Calculations on Ag8Al4Tb (space group I4/mmm) with r2SCAN yield a G of 37 GPa and a Young's modulus E of 98 GPa.

With r2SCAN, we obtain for HfN2Y (space group I4_1/amd) a G of 161 GPa and a Young's modulus E of 389 GPa.